According to r2SCAN, Pca2₁ Hf$_{0.5}$Zr$_{0.5}$O$_2$ with 3.12% Ca on cation sites, compensated by vacancies on 1.56% of O sites ((111) film at +2% biaxial strain, one quasi-random Zr16Hf15CaO63 cell, single domain, axis 1 the long one and 3 along the polarization as counted from fluorite) (remark: not checked against measurements) has a stiffness coefficient C11 of 266 GPa, a stiffness coefficient C22 of 368 GPa, a stiffness coefficient C33 of 372 GPa, a stiffness coefficient C23 of 114 GPa, a stiffness coefficient C13 of 73 GPa and a stiffness coefficient C12 of 99 GPa.

At the RPBE on rescaled r2SCAN geometries level, a self-supporting film (orientation (010), thickness 0.83 nm) of orthorhombic NiSi in Pnma, No. 62 (5 atomic layers, 300 K, current along [100]) (remark: not checked against measurements) shows a conductance per unit width in the ballistic limit (Fermi energy shifted by -0.2 eV) of 6.36 G₀/nm, a conductance per unit width in the ballistic limit (Fermi energy shifted by -0.1 eV) of 5.34 G₀/nm, a conductance per unit width in the ballistic limit (Fermi energy shifted by +0.1 eV) of 6.03 G₀/nm and a conductance per unit width in the ballistic limit (Fermi energy shifted by +0.2 eV) of 6.48 G₀/nm.

According to r2SCAN+rVV10//rev-vdW-DF2, the conversion of adsorbed CH$_3$C(CH)CHC(CH)CH$_3$ and adsorbed oxygen into adsorbed CH$_3$C(C)CHC(CH)CH$_3$ and adsorbed OH on Ru(10$\bar{1}$5) (remark: not checked against measurements) has a reaction energy with each species adsorbed separately of -0.52 eV.

At the rev-vdW-DF2//r2SCAN+rVV10 level, Mo(CO)6 adsorbed on bare amorphous InGaZnO4 (coverage 0.86 per nm², intact) (remark: not checked against measurements; one small patch, and a learned potential made the glass) shows an adsorption energy, defined as E(adsorbate/surface) − E(surface) − E(free adsorbate) of -0.75 eV.

At the r2SCAN on HSE06 geometries level, the (P$_{C}$ + V$_{C}$) complex in 4H-SiC (4H polytype, charge +2, spin 1/2, on the quasi-cubic site of C and the quasi-cubic site of C, about C1 symmetry, nucleus: C with 4 Si at 1.87 to 1.89 Å, 4.96 Å from the atom with the most spin, mean of 2 alike) shows a net unpaired spin inside the atomic Voronoi polyhedron of 0.031 electrons.

According to HSE06-D3(BJ)//r2SCAN+rVV10, the reaction Zn* + 2 HCl(g) + 2 NH3(g) → Zn vacancy holding 2 H + ZnCl2(NH3)2(g) at a top Zn atom (originally bonded to 3 O) on bare wurtzite ZnO(10-10) (1.34 nm² cell) (remark: not checked against measurements) has an overall reaction energy, normalized per atom removed of -2.93 eV.

According to r2SCAN+rVV10, P42/nmc-phase Hf$_{0.5}$Zr$_{0.5}$O$_2$ whose cation sites are 12.5% Al and whose O sites are 3.12% vacant, the vacancies compensating the dopant (clamped to the polar phase's (001) plane at -2% biaxial strain, in its own lowest orientation, one quasi-random Hf14Zr14Al4O62 cell) (remark: the tetragonal cell is distorted, and is tetragonal only on average) has a crystal volume per cation-sublattice site of 32.43 Å^3 and an average in-plane stress (positive = tensile, negative = compressive) of -3.1 GPa.

At the r2SCAN level, wurtzite ZnO with Be on 25% of the cation sites ((0001) film at +2% biaxial strain, one quasi-random Zn36Be12O48 cell, single domain) (remark: the same calculation in r2SCAN+rVV10 missed its lab check) shows an effective thin-film piezoelectric coefficient d$_{33}$,f (substrate-clamped, along the surface normal) of 6.75 pm/V.

At the PBE0-D3(BJ)//ωB97X-D3(BJ) level, the gas-phase dissociative ionization e⁻ + CaH → Ca⁺ + H + 2 e⁻ (remark: not checked against measurements) shows a thermochemical threshold at 0 K of 7.81 eV.

At the DD-RSH-CAM level, Cr$_{Ti}$ in rutile TiO$_2$ in P4$_2$/mnm, No. 136 shows a closest chromium–oxygen distance, charge state -1 of 1.99 Å, a magnitude of the Cr displacement from its lattice site for defect charge -1 of 0.00 Å, a closest chromium–oxygen distance, charge state -2 of 1.96 Å and a magnitude of the Cr displacement from its lattice site for defect charge -2 of 0.02 Å.

According to LC-ωPBE, a near-interface N dangling bond back-bonded to three Ga for Si$_3$N$_4$ on polar GaN faces (0.8 Å into the GaN from interface 2, the N face, (000-1), of GaN against Si3N4, total charge 0, reaction: N• + H2 → N-H + H) (remark: one path at one site in one model; the released atom ends up bonded, not free; the reactants have a lower arrangement; not checked against measurements) has an energy change from the isolated neutral dangling bond and gaseous H$_2$ to the initial state of 0.29 eV.

At the TASK level, a Ge dangling bond (backed by two Si and one Ge) near the interface of SiO2 on relaxed Si0.5Ge0.5(001) (0.5 Å into the Si0.5Ge0.5 from interface 2) (remark: one site in one model; the same calculation in HSE06 failed its lab check on Si and SiC) shows an effective correlation energy U for defect charge q = 0 of 0.84 eV.

At the rev-vdW-DF2//r2SCAN+rVV10 level, HfCl4 adsorbed on a full inhibitor layer of benzenethiol (bound by PhSH + NH2* → C6H5S* + NH3; 3.4 per nm²), less one molecule per cell, on amorphous Si$_3$N$_4$ surface with 4.3 NH$_2$ nm⁻² and 4.3 NH nm⁻² (1.16 nm² cell) (remark: not checked against measurements; one patch of a glass that a learned potential made; the slab has a lower form) shows a molecular ΔE$_{ads}$ (negative for binding) of -1.14 eV.

According to RPBE, interstitial B at the (211) twin boundary in θ-CuAl2 (1.36 solute atoms per nm²) (remark: not checked against measurements; may include another fault beside the boundary) has a ΔE$_{seg}$, most stable site, referenced to the like site in bulk CuAl$_2$ (negative for binding) of -0.53 eV.

According to PBEsol ΔSCF on r2SCAN+rVV10 geometries, a Cl atom (bonded to Si, and to Mo of the surface; one of 4 alike) of intact adsorbed Si2Cl6 on bare Mo(110) (coverage 0.89 per nm²) (remark: its lab check passed, but had no case like this; at best metastable, as a reacted form is lower) has a Cl 2p3/2 binding energy (referenced to the Fermi level, calibrated to one measured line) of 200.45 eV.

According to harmonic transition-state theory on RPBE//rev-vdW-DF2, the reaction Al(acac)(CH3)2* → Al(CH3)2* + acac* on Rh(111) (acac: acetylacetonate) has a log10 of the reverse rate coefficient in s⁻¹ per surface site at 300 °C, for unit coverages of the reacting species of 10.4 and a log10 of the reactive uptake coefficient per gas-surface collision at T = 300 °C of -18.3.